DFT results

DFT-r2SCAN gives the (11-20) surface of TaPbSe2 in P-6m2 (thickness t = 3.5 Å) a vacuum work function of 4.52 eV. DFT-r2SCAN gives the (100) surface of PdNiSi2 in Pmn2_1 (thickness t = 10.2 Å) a vacuum work function of 4.72 eV. RPBE gives Re substituting for Mo in a sheet of MoS2 (1 in 12) a vacuum work function of 4.07 eV. DFT-r2SCAN predicts that the (11-20) surface of AuCuSn2 in P-6m2 (thickness t = 6.3 Å) has a vacuum work function of 4.33 eV. DFT-r2SCAN predicts that the (110) surface of NiCu2 in Fm-3m (thickness t = 5.6 Å) has a vacuum work function of 4.85 eV. DFT (LDA) gives the (010) surface of Ti2HfCN2 in Imm2 (6.5 Å film) a vacuum work function of 3.41 eV. DFT-PBE gives the (010) surface of HfPdSi in Pnma (thickness t = 5.8 Å) a vacuum work function of 4.07 eV. DFT-PBEsol gives the (010) surface of PtNiGeSi in P2_1/m (thickness t = 5.3 Å) a vacuum work function of 4.74 eV. DFT-PBE gives the (110) surface of Fe2CoNi in P4/mmm (8.2 Å film) a vacuum work function of 4.71 eV. DFT (LDA) predicts that the (100) surface of Ta2NbAl9 in C2/m (6.8 Å film) has a vacuum work function of 4.62 eV. DFT-r2SCAN gives a (111)-oriented film of Ta (tantalum metal) (around 13 angstroms thick, outermost tantalum swapped out for gold) a vacuum work function of 4.57 eV. PBE+D3(BJ) gives a two-dimensional (2D) nanosheet of BiScSe2Te in R3m (3-layer-thick film) (remark: doubtful) a vacuum work function of 5.61 eV. PW91 gives a (11-20)-oriented film of MgLu (approximately 10 Å thick) a vacuum work function of 2.63 eV. In the lab, MoN (phase not stated) shows a work function of 5.33 eV (capacitor top electrode material). DFT (LDA) gives the (11-20) surface of WC-type molybdenum mononitride (thickness t = 7.1 Å) a vacuum work function of 4.61 eV. DFT-HSE06 predicts that the (0001) surface of WSiGe in P3_212 (thickness t = 8.9 Å) (remark: doubtful) has a vacuum work function of 4.37 eV. DFT-PBE gives a (110) film of MgZnO2 (about 8 Å thick ({100} on the underlying cubic axes), with Hg for the outermost Zn) a vacuum work function of 3.38 eV.